Calculated properties

Within ωB97M-V/SMD//B3LYP-D4, transition state 2 in the aqueous-phase scission of the Sc-O bond of ScCl2(H2O)-OSc(OH)2(H2O), a cluster model of Sc2O3, by intact-O-O H2O2 (3 further explicit waters, etchant at 1 mol/L, a path on which the metal first binds the new group; at this point: H transfer) is found to have a Sc–O(leaving group) Wiberg bond index of 0.52, an IAO charge on the central Sc atom of 1.15 e and an IAO-derived partial atomic charge on the O being displaced of -0.81 e.
Within ωB97M-V/SMD//B3LYP-D4, water-solvated Sc(OH)2(H2O)-OSi(OH)3 (bond at the dash intact, prior to any attack) is found to have a Sc–O(leaving group) Wiberg bond index of 0.64, an IAO charge on the central Sc atom of 1.48 e, an IAO-derived partial atomic charge on the O being displaced of -1.02 e, a highest occupied MO energy of -10.788 eV and a LUMO energy (may be a diffuse state) of 0.459 eV.